First-principles data

Within SevenNet-l3i5 (machine-learned potential), orthorhombic Cu$_{6}$AlGe (Pmm2, orthorhombic) is found to have a volume per atom of 13 Å3/atom.